a-SiO₂ with an OH site density of 4.1 sites/nm², inhibitor layer of tris(dimethylamino)(methyl)silane (bound by SiMe(NMe2)3 + H* → SiC5H15N2* + C2H7N), 1.45 nm² of surface per supercell / HSE06-D3(BJ)//r2SCAN+rVV10 (remark: r2SCAN+rVV10 missed its lab check on layers' densities and losses; one patch of a glass that a learned potential made; the slab has a lower form) / areal density at saturation (limit: no sites left, or further molecules bound more than 0.7 eV less strongly than the first): 1.4 molecules per nm²